Calculated properties

r2SCAN gives K₂Ag₂GeSe₄ [Fddd] a volume of 28.1 Å³/atom.